{"formula": "Mo2NbVSe8", "sg": "Pmm2, orthorhombic", "xc": "r2SCAN+D3(BJ)", "volume [Å³ per atom]": 20.8}
{"formula": "Y2SeSTe", "sg": "Imm2, orthorhombic", "xc": "MS0", "volume [Å³ per atom]": 31.6}
{"formula": "Ba3Al2Ge4", "sg": "C2/m, monoclinic", "xc": "DFT-PBEsol", "volume [Å³ per atom]": 26.4}
{"formula": "ZrTeSe", "sg": "Cm, monoclinic", "xc": "vdW-DF3-opt2", "volume [Å³ per atom]": 24.1}
{"formula": "InAl3P2Sb2", "sg": "C2", "xc": "DFT-r2SCAN", "volume [Å³ per atom]": 25.8}
{"formula": "9R-BaGeO3", "sg": "R-3m", "xc": "SevenNet-0 (machine-learned potential)", "volume [Å³ per atom]": 13.7}
{"formula": "NbSn2S6", "sg": "C2/m, monoclinic", "xc": "r2SCAN+rVV10", "volume [Å³ per atom]": 22.3}
{"formula": "Be2Si2AsP3", "sg": "C2", "xc": "DFT-r2SCAN", "volume [Å³ per atom]": 17.2}
{"formula": "ordered Nb3Te0.5Se0.5", "sg": "Pm-3, cubic", "xc": "PET-OMAD-S (machine-learned potential)", "volume [Å³ per atom]": 17.3}
{"formula": "MoSi2-type HfPd2", "xc": "MACE-MPA-0 (machine-learned potential)", "volume [Å³ per atom]": 17.4}
{"formula": "La3Cu", "sg": "Imm2, orthorhombic", "xc": "DFT-r2SCAN", "volume [Å³ per atom]": 30.2}
{"formula": "Ag2CuTaTe4", "sg": "P-42m, tetragonal", "xc": "DFT (LDA)", "volume [Å³ per atom]": 27.6}